DFT results

ordered GaSe₀.₅S₀.₅ (P-6m2)
functional: PBE+D3(BJ)
lowest ω_opt(Γ) (< 0 if imaginary): 22.77 cm^-1

In₂GaP₃ (Imm2), [010] axis strained by +1.6%, remaining dimensions unchanged
functional: PET-OMAD-S (machine-learned potential)
lowest ω_opt(Γ) (< 0 if imaginary): 66.06 cm^-1

ordered Ga₀.₇₅Al₀.₂₅N (P3m1), uniaxially strained by -1.5% along [0001]
functional: PBE
lowest ω_opt(Γ) (< 0 if imaginary): 109.4 cm^-1
mean clamped-ion dielectric constant: 5.494
long-wavelength index of refraction (isotropic average): 2.344
birefringence Δn (n_e − n_o): 0.021

CuGaSeTe (I212121), +3% biaxial strain in the (001) plane, other dimensions held
functional: LDA
lowest ω_opt(Γ) (< 0 if imaginary): 64.07 cm^-1

AgAu₂N (P4/mmm)
functional: PBE
lowest ω_opt(Γ) (< 0 if imaginary): -33.31 cm^-1

zinc-blende Si₀.₅Ge₀.₅ (F-43m), biaxial ε_∥ = -0.8%, (110) plane
functional: PET-MAD-S 1.6 (machine-learned potential)
lowest ω_opt(Γ) (< 0 if imaginary): 413.2 cm^-1

B2 PdAl (Pm-3m), +1% biaxial strain in the (110) plane, other dimensions held
functional: MEAM (force field)
lowest ω_opt(Γ) (< 0 if imaginary): 241.1 cm^-1

Mg3As2 (Pn-3m), on the lattice of Mg3P2
functional: PBEsol
lowest ω_opt(Γ) (< 0 if imaginary): -67.85 cm^-1
birefringence Δn (n_e − n_o): 0.000

LiAgCl₂ (R-3m), uniaxially strained by -1.6% along [1-100]
functional: PBEsol
lowest ω_opt(Γ) (< 0 if imaginary): 78.29 cm^-1

ordered In₀.₆Al₀.₂Ga₀.₂Sb (Cm)
functional: MACE-MPA-0 (machine-learned potential)
lowest ω_opt(Γ) (< 0 if imaginary): 38.59 cm^-1

greenockite (cadmium sulphide), biaxial ε_∥ = -1.2%, (11-20) plane
functional: PBEsol
lowest ω_opt(Γ) (< 0 if imaginary): 40.58 cm^-1

HfGeO4 (Cmmm), -3% biaxial strain in the (001) plane
functional: SevenNet-l3i5 (machine-learned potential)
lowest ω_opt(Γ) (< 0 if imaginary): 108.4 cm^-1

GaAl₂AsSb₂ (Imm2), under 4.5 GPa
functional: PBEsol
lowest ω_opt(Γ) (< 0 if imaginary): 51.08 cm^-1

Ti₂V₂Si₃Pd (Pmmm)
functional: PET-OMat-S (machine-learned potential)
lowest ω_opt(Γ) (< 0 if imaginary): 105.7 cm^-1

trigonal selenium (P3₂21), sheared by +6.75% between the [1-100] and [0001] axes
functional: PBE+D3(BJ)
lowest ω_opt(Γ) (< 0 if imaginary): 119.8 cm^-1

hcp iron (P6₃/mmc), uniaxially strained by -1.5% along [11-20]
functional: PET-OMAD-S (machine-learned potential)
lowest ω_opt(Γ) (< 0 if imaginary): 245.3 cm^-1

ordered AlP₀.₇₅As₀.₂₅ (R3m)
functional: GFN1-xTB (tight binding)
lowest ω_opt(Γ) (< 0 if imaginary): 55.26 cm^-1

Co₂PdSi₆ (Immm)
functional: MACE-MPA-0 (machine-learned potential)
lowest ω_opt(Γ) (< 0 if imaginary): 88.75 cm^-1

platinum disulfide (PtS₂) (P-3m1), uniaxially strained by +0.8% along [1-100]
functional: PET-MAD-S 1.6+D3(BJ) (machine-learned potential)
remark: doubtful: it relaxed to a cell whose proportions differ from the given one's by over 8%
lowest ω_opt(Γ) (< 0 if imaginary): 302.7 cm^-1

CdZnO2 (P-4m2)
functional: PBEsol
lowest ω_opt(Γ) (< 0 if imaginary): 93.64 cm^-1

CrMnB₈ (C2/m)
functional: PET-OMat-S (machine-learned potential)
lowest ω_opt(Γ) (< 0 if imaginary): 243.8 cm^-1

SrCaScIrO₆ (F-43m)
functional: MACE-MPA-0 (machine-learned potential)
lowest ω_opt(Γ) (< 0 if imaginary): -175.9 cm^-1

ordered Ge₀.₅Si₀.₅S₂ (I-4), uniaxially strained by +1.5% along [001]
functional: PBE
lowest ω_opt(Γ) (< 0 if imaginary): 99.34 cm^-1

rubidium cadmium fluoride (RbCdF₃) (Pm-3m), constrained to the RbZnF₃ lattice
functional: r2SCAN+D4
lowest ω_opt(Γ) (< 0 if imaginary): -72.28 cm^-1
mean clamped-ion dielectric constant: 2.447
long-wavelength index of refraction (isotropic average): 1.564
birefringence Δn (n_e − n_o): 0.000